Calculated properties

CaHfIrZn in F-43m, #216
functional: GGA-PBEsol
volume: 18.3 Å³ per atom

Ge₂SbAsTe₅ in P3m1, #156, v_Te[0] defect (next to 3 Sb), 36-atom cell, from the pure elements
functional: MACE-MPA-0 (machine-learned potential)
remark: doubtful: it includes the strain energy of another functional's geometry
formation energy: 1.04 eV

ordered Sn₀.₅Ge₂.₅N₄ in I-4, #82
functional: MACE-MPA-0 (machine-learned potential)
volume: 12.4 Å³ per atom

CaMn₂Sb₂ in P-3m1, #164, v_Sb[0] defect, under -2.4% of biaxial strain in the (0001) plane (on the ordered crystal's own axes), 30-atom cell
functional: GGA-PBEsol
mean outward shift of the defect site's first shell of neighbours: -0.414 Å
largest shift of a host atom: 0.480 Å

WSeTe in P6₃mc, #186, 2D slab, 1 layer
functional: rev-vdW-DF2
formation energy: -0.19 eV per atom

K₃P in P6₃/mmc, #194, (0001) facet, 4.9 Å film
functional: PBE0@PBE
electron affinity: 1.36 eV

ordered InP₀.₂As₀.₆Sb₀.₂ in R3m, #160
functional: PET-MAD-S 1.6 (machine-learned potential)
remark: without LO-TO splitting
highest zone-center phonon: 312 cm⁻¹

MnSiSb₂ in P3m1, #156, (11-20) facet, 6.0 Å film
functional: LDA
magnetic moment: 0.92 μB per atom